First-principles data

monoclinic AlAs₂Ga₅In₂P₆ in Pm, using the In₂AlGa₅P₆Sb₂ cell parameters | PBEsol0 | theoretical Eg: 1.89 eV